Simulation summary

Task: estimate the vdW-DF-C09 result for tetragonal Na₂BaSiTe₄ in No. 121.
Answer: mean electron mass 0.35 electron masses

Task: estimate the MACE-MPA-0 (machine-learned potential) result for rhombohedral ordered Sr₀.₅Ca₀.₅S in No. 166.
Answer: bulk modulus 54 GPa

Task: estimate the PET-OMat-S (machine-learned potential) result for tetragonal W₃Cu₂ in No. 139.
Answer: shear modulus (Hill average) 73.51 GPa, Young's modulus (Hill average) 198.9 GPa, elastic constant C11 282.7 GPa, elastic constant C12 203.7 GPa, elastic constant C13 182.4 GPa and elastic constant C33 322.3 GPa

Task: estimate the DFT-r2SCAN result for Rh2O3(II)-type diindium trioxide (uniaxial ε_[010] = +1.5%, ε⊥ = 0).
Answer: mean distance to the nearest neighbour 2.151 Å, shortest distance from O to its first shell of neighbours 2.143 Å and longest distance from O to its first shell of neighbours 2.295 Å

Task: estimate the PET-MAD-S 1.6 (machine-learned potential) result for cubic ScNi₄Au in No. 216 (+2.4% uniaxial deformation along [111]) (remark: without LO-TO splitting).
Answer: top optical phonon 362 cm⁻¹

Task: estimate the LAK result for Al in Fm-3m (-3.6% uniaxial strain along [111], other dimensions held).
Answer: resistivity times mean free path, ρλ (in the basal plane) 5.242 10⁻¹⁶ Ω m² and resistivity times mean free path, ρλ (along c) 5.811 10⁻¹⁶ Ω m²

Q: What does rVV10 give for WMo3Te8 in Imm2 (+3% biaxial strain in the (010) plane)?
A: The energy relative to the unstrained cell is 19.29 meV/atom and the mean in-plane stress, positive in tension is 3.720 GPa.

Task: estimate the GFN1-xTB (tight binding) result for CSi7 in P-4m2.
Answer: volume 18.8 Å³ per atom